DFT results

[r2SCAN+rVV10] α-cristobalite SiO2(101) with 4.9 single silanols per nm², reaction Ge-O-H* + Sn(NMe2)4 → Ge-O-Sn(NMe2)3* + HNMe2 (next cycle's ligand exchange; following O-H* + GeCl4 → O-GeCl3* + HCl and then O-GeCl3* + H2O → O-GeCl2(OH)* + HCl and then O-GeCl2(OH)* + H2O → O-GeCl(OH)2* + HCl and then O-GeCl(OH)2* + H2O → O-Ge(OH)3* + HCl; the grafted Ge is bonded to one O of the surface), 1.63 nm² cell: final-state Sn–O bond length (new bond) = 1.96 Å